Formula; Space group; Theory; Result
Ca3Cu2Ni4; C2/m, monoclinic; DFT-r2SCAN; "average Bader volume per Ca atom 14.4 Å3; average Bader volume per Ni atom 19.1 Å3; average Bader volume per Cu atom 19.2 Å3"
Dy2Mn3Si5; P4/mnc; DFT-r2SCAN; "average Bader volume per Dy atom 15.5 Å3; average Bader volume per Mn atom 12.3 Å3; average Bader volume per Si atom 17.3 Å3"